[r2SCAN ΔSCF on r2SCAN+rVV10 geometries] hydroxylated monoclinic ZrO2(-111), with 4.5 bridging OH per nm², C atom (in C3H9NOZr; bonded to 3 H and N) of the adsorbed product of the step (O)2Zr(NEtMe)2* + H2O → (O)2Zr(NEtMe)(OH)* + HNEtMe (earlier: Zr(NEtMe)4 binds at O-H and loses NEtMe as HNEtMe, then the grafted group loses NEtMe as HNEtMe to another O-H), coverage 0.75 per nm² (remark: not checked against measurements; the product may have lower forms): core-level C 1s binding-energy shift (relative to C bonded to 3 H and N in gaseous Zr(NEtMe)4, a mean over 4 such atoms) = -0.49 eV, initial-state part of the C 1s shift (relative to C bonded to 3 H and N in gaseous Zr(NEtMe)4, a mean over 4 such atoms) = 0.08 eV, final-state (screening) part of the C 1s shift (relative to C bonded to 3 H and N in gaseous Zr(NEtMe)4, a mean over 4 such atoms) = -0.57 eV
[PBEsol ΔSCF on r2SCAN+rVV10 geometries] Mo(110), with half a layer of O in threefold hollows (2×1), C atom (in C13H17HfO; bonded to 3 H and O) of reacted Hf(MeCp)2Me(OMe) (split into C13H17HfO (on Mo and O) and CH3 (on Mo)), coverage 0.55 per nm² (remark: not checked against measurements; other products may be lower): core-level C 1s binding-energy shift (relative to C bonded to 3 H and O in gaseous Hf(MeCp)2Me(OMe), after adding the adsorbate-free surface's work function) = -0.53 eV
[HSE06 ΔSCF on r2SCAN+rVV10 geometries] Si(100)-(2×1), with one OH and one H on each dimer, and every OH on the same side of the row, C atom (in a molecule with no bond to the surface; bonded to 3 H and C; one of 2 alike) of intact adsorbed acetone, coverage 0.85 per nm² (remark: not checked against measurements; the surface is metastable, as it has a lower form; at best metastable, as a reacted form is lower): core-level C 1s binding-energy shift (relative to C bonded to 3 H and C in gaseous acetone) = -0.29 eV
[PBEsol ΔSCF on r2SCAN+rVV10 geometries] hydroxylated α-Al2O3(0001) surface with 15.3 bridging OH groups per nm², C atom (in C10H14IrO4; bonded to O and 2 C; C-O 1.25 Å, C-C 1.42 to 1.52 Å; one of 2 alike) of the adsorbed product of the step O-H* + Ir(acac)3 → O-Ir(acac)2* + Hacac, coverage 0.73 per nm² (remark: not checked against measurements; the product may have lower forms): core-level C 1s binding-energy shift (relative to C bonded to O and 2 C in gaseous Ir(acac)3) = -1.41 eV
[HSE06 ΔSCF on r2SCAN geometries] monoclinic HfO2, C(O)–Y(Hf) pair, charge +3, on the O site with 3 Hf at 2.04 to 2.14 Å, atom: C with 2 O at 1.29 to 1.30 Å, 1 Hf at 2.27 Å and 1 Y at 2.70 Å, part of the defect (remark: such values missed their lab check): core-level C 1s binding-energy shift (relative to interstitial C at charge +4) = -3.05 eV
[PBEsol ΔSCF on r2SCAN+rVV10 geometries] OH/NH-terminated β-Si3N4(0001) with 6.0 OH nm⁻² and 6.0 NH nm⁻², C atom (in C11H24HfN3; bonded to 3 H and N; one of 6 alike) of reacted HfCp(NMe2)3 (turned into C11H24HfN3 (with H from the slab, on O)), coverage 0.67 per nm² (remark: not checked against measurements; the surface is metastable, as it has a lower form; other products may be lower): core-level C 1s binding-energy shift (relative to C bonded to 3 H and N in gaseous HfCp(NMe2)3) = -0.05 eV
[PBEsol ΔSCF on r2SCAN+rVV10 geometries] hydroxylated wz-ZnO(0001) (5.6 μ-OH nm⁻²), C atom (in C2H5; bonded to 2 H and C, and to Zn of the surface) of reacted AlEt3 (split into C4H10Al (on O) and C2H5 (on Zn)), coverage 0.92 per nm² (remark: not checked against measurements; the slab has an unscreened polarization field; other products may be lower): core-level C 1s binding-energy shift (relative to C bonded to 2 H, C and Al in gaseous AlEt3) = -2.78 eV
[HSE06 ΔSCF on r2SCAN+rVV10 geometries] α-cristobalite SiO2(101) surface with 4.9 single silanol groups per nm², C atom (in C5HCuF6O2; bonded to O and 2 C; one of 2 alike) of the adsorbed product of the step O-H* + Cu(hfac)2 → O-Cu(hfac)* + Hhfac, coverage 0.61 per nm² (remark: not checked against measurements; the product may have lower forms; less sure, as electrons probably drifted into a level that the hole pulls down): core-level C 1s binding-energy shift (relative to C bonded to 4 H in gaseous CH4) = 3.32 eV
[PBEsol ΔSCF on r2SCAN+rVV10 geometries] clean AlN(10-10) surface, C atom (bonded to 2 F and 2 C; one of 4 alike) of intact adsorbed octafluorocyclobutane, coverage 1.08 per nm² (remark: not checked against measurements; less sure, as electrons probably drifted into a level that the hole pulls down): core-level C 1s binding-energy shift (relative to C bonded to 2 F and 2 C in gaseous C4F8) = -0.81 eV
[PBEsol ΔSCF on r2SCAN+rVV10 geometries] bare Ru(0001), C atom (bonded to H, 2 C and Zr, and to Ru of the surface) of intact adsorbed ZrCp(NMe2)3, coverage 0.99 per nm² (remark: not checked against measurements; partly dissociated, with a bond stretched by over 18%): core-level C 1s binding-energy shift (relative to C bonded to H, 2 C and Zr in gaseous ZrCp(NMe2)3, after adding the adsorbate-free surface's work function) = -0.08 eV
[PBEsol ΔSCF on r2SCAN+rVV10 geometries] adsorbate-free Cu (111) facet, C atom (bonded to 3 H and O; C-O 1.40 Å) of intact adsorbed Al(OMe)3, coverage 1.14 per nm² (remark: not checked against measurements): core-level C 1s binding-energy shift (relative to C bonded to 3 H and O in gaseous Al(OMe)3, after adding the adsorbate-free surface's work function) = -1.60 eV
[PBEsol ΔSCF on HSE06 geometries] 4H-SiC slab with SiO2-covered polar surfaces, C atom (bonded to 3 Si at 1.77 to 1.78 Å; 2.1 Å from the defect's centre; 5.9 Å into the 4H-SiC from the interface at the C face (000-1) of 4H-SiC) at a Si vacancy (charge -3; spin moment 1 μB; 3.8 Å into the 4H-SiC from the interface at the C face (000-1) of 4H-SiC) in a stack (remark: atoms' shifts narrowly missed their lab check; one small model of the interface; the mean of any spin-split line): core-level C 1s binding-energy shift (relative to the same atom without the defect) = -2.89 eV
[HSE06 ΔSCF on r2SCAN+rVV10 geometries] pristine (010) facet of β-phase Ga2O3, C atom (bonded to 2 O and C, and to O of the surface) of intact adsorbed acetic acid, coverage 0.73 per nm² (remark: not checked against measurements; the surface is metastable, as it has a lower form; at best metastable, as a reacted form is lower; a bond of the surface opens): core-level C 1s binding-energy shift (relative to C bonded to 2 O and C in gaseous AcOH) = -0.60 eV
[PBEsol ΔSCF on r2SCAN+rVV10 geometries] adsorbate-free Al (111) facet, C atom (bonded to F and 2 C; one of 2 alike) of intact adsorbed hexafluorobutadiene, coverage 0.91 per nm² (remark: not checked against measurements; at best metastable, as a reacted form is lower): core-level C 1s binding-energy shift (relative to C bonded to 2 C and F in gaseous C4F6, after adding the adsorbate-free surface's work function) = -3.66 eV
[r2SCAN ΔSCF on r2SCAN+rVV10 geometries] adsorbate-free Ir (111) facet, C atom (in C8H20N2Si; bonded to 2 H, N and C; one of 4 alike) of reacted SiH2(NEt2)2 (split into C8H20N2Si (on Ir) and 2 × H (on Ir)), coverage 0.63 per nm² (remark: not checked against measurements; other products may be lower; a charge-transfer final state, so the main line may lie higher): core-level C 1s binding-energy shift (relative to C bonded to 2 H, N and C in gaseous SiH2(NEt2)2, after adding the adsorbate-free surface's work function) = 0.22 eV, final-state (screening) part of the C 1s shift (relative to C bonded to 2 H, N and C in gaseous SiH2(NEt2)2, after adding the adsorbate-free surface's work function) = -1.58 eV
[RPBE ΔSCF on r2SCAN+rVV10 geometries] adsorbate-free Co (0001) facet, C atom (bonded to H, 2 C and Co; one of 2 alike) of intact adsorbed CoCp2, coverage 1.19 per nm² (remark: not checked against measurements; partly dissociated, with a bond stretched by over 18%; at best metastable, as a reacted form is lower): core-level C 1s binding-energy shift (relative to C bonded to 4 H in gaseous CH4, after adding the adsorbate-free surface's work function) = -2.01 eV
[PBEsol ΔSCF on r2SCAN+rVV10 geometries] adsorbate-free W (110) facet, C atom (bonded to 3 H and C; 2.8 Å above the adsorbate-free surface's top heavy atom) of intact adsorbed ZnEt2, coverage 0.88 per nm² (remark: not checked against measurements; at best metastable, as a reacted form is lower): core-level C 1s binding-energy shift (relative to C bonded to 3 H and C in gaseous ZnEt2, after adding the adsorbate-free surface's work function) = -1.11 eV
[r2SCAN ΔSCF on r2SCAN+rVV10 geometries] clean TiN(100) surface, C atom (in C4H10Al; bonded to 3 H and C; one of 2 alike) of the adsorbed product of the step AlEt3 → AlEt2* + Et*, coverage 0.86 per nm² (remark: not checked against measurements; the product may have lower forms; the hole is probably overscreened in this small cell): core-level C 1s binding-energy shift (relative to C bonded to 3 H and C in gaseous AlEt3, after adding the adsorbate-free surface's work function) = -2.18 eV, final-state (screening) part of the C 1s shift (relative to C bonded to 3 H and C in gaseous AlEt3, after adding the adsorbate-free surface's work function) = -1.82 eV
[r2SCAN ΔSCF] 4H-SiC, Mg(Si)–S(C) pair, 4H polytype, charge 0, on the Si site with 4 C at 1.88 to 1.89 Å and the C site with 4 Si at 1.89 Å, atom: C with 3 Si at 1.81 to 1.83 Å and 1 Mg at 2.03 Å, 2.0 Å from the defect (remark: such values missed their lab check): core-level C 1s binding-energy shift (relative to the same site in the perfect crystal) = -1.29 eV, core-level C 1s binding-energy shift (relative to the mean over C's sites in the perfect crystal) = -1.32 eV, initial-state part of the C 1s shift (relative to the same site in the perfect crystal) = -1.29 eV, final-state (screening) part of the C 1s shift (relative to the same site in the perfect crystal) = 0.00 eV